compound & space group & method & ΔH$_{f}$ [eV per atom] \\
\hline
Ga2S2Te & I41md & vdW-DF3-opt1 & -0.63 \\
Ag$_{5}$Sc & F$\bar{4}$3m & r²SCAN & -0.04 \\